DFT results

Calculations on monoclinic SrLa3LuSi3O13 (001) in P21 with DFT (r2SCAN) yield a surface energy of 1.26 J/m2.
With DFT (r2SCAN), we obtain for tetragonal BiSc4O5 (101) in I-4m2 a surface energy of 0.64 J/m2.
With r2SCAN+rVV10, we obtain for cubic In4Bi3 (321) in I-43d a surface energy of 0.52 J/m2.
With r2SCAN+rVV10, we obtain for orthorhombic PbSn3O8 (010) in Immm a surface energy of 1.41 J/m2.
With DFT (r2SCAN), we obtain for the (110) surface of CuZn2GaTe4 in I-42m a surface energy of 0.34 J/m2.
Calculations on tetragonal Fe5CoB2 (118) in I-4m2 with DFT (r2SCAN) yield a surface energy of 2.72 J/m2.
With DFT (r2SCAN), we obtain for trigonal Co6C9Te8 (0001) in P-3m1 a surface energy of 0.04 J/m2.
Calculations on tetragonal ZnB2O4 (121) in I-4 with DFT (r2SCAN) yield a surface energy of 1.32 J/m2.